Simulation summary

The band of the Si-O stretch of O bonded to Hf and Si (mixed with the Hf-O stretch of O bonded to Hf and Si; one mode per cell) at the reacting site before the step O-HfBr3* + H → O-HfBr2* + HBr (earlier: HfBr4 binds at O-H and loses Br as HBr) on α-cristobalite SiO2(101) with 4.9 single silanols per nm² (1.6 nm² cell) was studied in r2SCAN+rVV10 (remark: such values missed their lab check in r2SCAN+rVV10), where its harmonic vibrational frequency equals 1025 cm-1 and its ν̃_harm with H replaced by ²H equals 1026 cm-1.
The band of the skeletal bend at N bonded to two C and two Ru (mixed with the symmetric Ru-N stretch of N bonded to two C and two Ru; the higher in wavenumber of 2 such; one mode per cell) at the reacting site after the step Hf(NMe2)4 → Hf(NMe2)3* + NMe2* on Ru(0001), with a quarter layer of O in hcp hollows (2×2) (1.0 nm² cell) was studied in r2SCAN+rVV10 (remark: such values missed their lab check in r2SCAN+rVV10; the product may have lower forms), where its harmonic vibrational frequency equals 555 cm-1 and its ν̃_harm with H replaced by ²H equals 479 cm-1.
The V(S)-C(S) complex in tungstenite (tungsten disulfide) (P63/mmc) (2H polytype, at the measured lattice, charge -1, Cs but nearly C3v symmetry, local vibrational mode: the 2nd highest of 3, mainly a stretch of W-C) was studied in RPBE, where its harmonic frequency equals 747 cm-1.
A loss peak (mostly the O-H stretch of OH bonded to Al) in the infrared difference spectrum (after less before, reacting groups only, field normal to the surface, 20 cm-1 line width) of the step O-H* + HfCl4 → O-HfCl3* + HCl on hydroxylated α-Al2O3(1-102) slab bearing 4.1 terminal and 4.1 bridged OH per square nanometer of surface (1.2 nm² cell) was studied in r2SCAN+rVV10 (remark: such values missed their lab check in r2SCAN+rVV10; the product may have lower forms), where its harmonic vibrational frequency equals 3855 cm-1.
The S(O)-Ag(Zn) complex in zincite (zinc oxide) (charge 0, nearly C3v symmetry, local vibrational mode: the highest of 3, mainly a stretch of Ag-S, in a phonon gap) was studied in RPBE at r2SCAN's lattice (remark: its lab check passed, but had no case like this), where its harmonic frequency equals 332 cm-1.
The band of the C-H stretch of CH3 bonded to two Mo and Pt (the 2nd highest in wavenumber of 3 such; one mode per cell) at the reacting site after the step Pt(MeCp)Me3 → Pt(MeCp)Me2* + Me* on clean (110) surface of molybdenum (1.1 nm² cell) was studied in r2SCAN+rVV10 (remark: such values missed their lab check in r2SCAN+rVV10; other bonds also changed, which the equation doesn't show; the product may have lower forms), where its harmonic vibrational frequency equals 2913 cm-1, its anharmonic frequency (Morse estimate) equals 2779 cm-1 and its ν̃_harm with H replaced by ²H equals 2121 cm-1.
Within r2SCAN+rVV10, the band of the bend of CH bonded to two C and Ru (the 6th highest in wavenumber of 6 such; 5 modes per cell) at the reacting site after the step O-H* + RuCp2 → O-Ru(C5H5)* + CpH on hydroxylated monoclinic HfO2(-111), with 2.3 terminal OH and 2.3 bridging OH per nm² (1.3 nm² cell) (remark: such values missed their lab check in r2SCAN+rVV10; the product may have lower forms) is found to have a harmonic vibrational frequency (intensity-weighted average) of 854 cm-1 and a ν̃_harm with H replaced by ²H of 684 cm-1.
Within r²SCAN, B on Si's site next to P on Si's site in HfSiO4 (I41/amd) (charge 0, Cs symmetry, local vibrational mode: the highest of 6) (remark: its lab check passed, but had no case like this; may lie within the host's longitudinal optical band) is found to have a harmonic frequency of 1138 cm-1.
The V(N)-B(Ga) complex in wurtzite gallium nitride (charge +3, Cs symmetry, local vibrational mode: the highest of 9) was studied in HSE06 at r2SCAN's lattice, where its harmonic frequency equals 972 cm-1.
The F(i)-O(C) complex in 4H-silicon carbide (4H polytype, charge 0, Cs symmetry, local vibrational mode: the only one, an asymmetric Si-O-Si stretch) was studied in r²SCAN (remark: may depend on the cell's size and k-points), where its harmonic frequency equals 1058 cm-1 and its harmonic vibrational frequency with ¹⁸O substituted for ¹⁶O at the defect O atom equals 1014 cm-1.
The N(O)-Al(Zr) complex in HfZrO4 (HZO) (Pc) (polar orthorhombic phase, Hf and Zr in alternate (001) planes, charge +3, at a 3-fold site of O, C1 symmetry, local vibrational mode: the highest of 2) was studied in PBEsol at r2SCAN's lattice (remark: its lab check passed, but had no case like this), where its harmonic frequency equals 1137 cm-1.
The O(As)-Be(Ga) complex in ZB gallium arsenide (charge 0, C3v symmetry, local vibrational mode: the highest of 3, 2-fold degenerate) was studied in HSE06 at r2SCAN's lattice, where its harmonic vibrational frequency (64-site supercell, single k-point) equals 574 cm-1.